compound  space group  case  experiment  method  remark  result
TiCu4  I4/m  (100) surface, 8.7 Å film  -  r²SCAN  -  surface energy per unit area 2.3 J m⁻²
La2Pt4Ga3Si  C222, no. 21  -  -  HSEsol  -  DOS near EF (about ±0.4 eV) 0.408 states/eV per atom
KTlS3  Cc, no. 9  Te atom occupying a S lattice site (next to 2 S), 1 in 18  -  PBEsol  -  a 7.104 angstrom; b-axis length 10.10 angstrom; lattice constant c 7.202 angstrom; avg. dopant–NN distance (2 neighbors) 2.454 angstrom; atomic volume change ΔΩ/Ω0 1.750 %
Co3Si  I4/mmm, no. 139  (100) facet, 3.5 Å film  -  PBEsol  -  surface energy per unit area 2.8 J m⁻²
CoS2  Pa-3, no. 205  -  formation enthalpy -150.9 kJ/mol (cattierite, 298 K)  r²SCAN  -  E_f -0.5 eV per atom
LiO  Pnma  (001) surface, 6.2 Å film  -  HISS  doubtful: it includes the strain energy of another functional's geometry  surface energy per unit area 0.9 J m⁻²
CoNi4Cu3  P2/m, no. 10  neutral Cu vacancy (next to 2 Co, 3 Cu and 7 Ni), 32-atom cell  -  r²SCAN  -  DOS near EF (about ±0.4 eV) 1.023 states/eV per atom; spin polarization near the Fermi level -61.71 %; M_tot per cell 16.16 μB; largest atomic spin magnetic moment 2.099 μB
Mg3ZnSn2O8  Imm2, no. 44  neutral Mg self-interstitial, 28-atom cell, from the pure elements  -  PBEsol  -  energy of formation 1.5 eV
Ga2Al5N7  R3m, no. 160  -  -  HSE06  -  calculated largest Eg near the Fermi energy 4.165 eV; calculated gap between the highest occupied and lowest unoccupied levels 4.165 eV
angelellite (Fe4As2O11)  -  Sn atom occupying a Fe lattice site (site 2 of 2), 1 in 8  -  r²SCAN  not the ground state  a 5.094 angstrom; b-axis length 6.541 angstrom; lattice constant c 6.682 angstrom; avg. dopant–NN distance (6 neighbors) 2.056 angstrom; atomic volume change ΔΩ/Ω0 2.065 %
Sc2Ga3AlN6  Cmmm  -  -  LDA  doubtful: the gap is so narrow that the bands may be inverted  hole effective mass mh* harmonically averaged over directions 0.382 m0
MgAgInSe2S  Cm, no. 8  -  -  PET-OMat-S (machine-learned potential)  -  E_f -0.7 eV per atom
gittinsite (CaZrSi2O7)  -  Bi atom occupying a Si lattice site, 1 in 6  -  HISS  -  calculated largest Eg near the Fermi energy 3.057 eV; calculated gap between the highest occupied and lowest unoccupied levels 2.031 eV; M_tot per cell 1 μB; largest atomic spin magnetic moment 0.309 μB
CoNi3Cu4  P4mm, no. 99  Mg atom occupying a Cu lattice site (site 2 of 3), 1 in 16  -  r²SCAN  -  energy of substitution 0.0 eV
CoIn8  P31m, no. 157  Pb atom occupying an In lattice site (next to 9 In), 1 in 24  -  PBEsol  -  DOS near EF (about ±0.4 eV) 0.477 states/eV per atom
SrY3Co  R-3m  -  -  PBEsol  -  DOS near EF (about ±0.4 eV) 1.250 states/eV per atom